Computed values

aqueous [Ge(C2H3O2)2(OH)3]⁻ (trigonal bipyramidal, singlet, ligand bound by 2 carboxyl O; ligand, in any protonation state: acetate) was studied in ωB97M-V/SMD//B3LYP-D4 with no outer waters, where its Ge partial atomic charge (IAO) equals 1.71 e, its mean intrinsic atomic orbital charge per acetate ligand equals -0.61 e, its IAO group charge averaged over the hydroxide ligands equals -0.50 e and its IAO charge on the most positive H equals 0.406 e.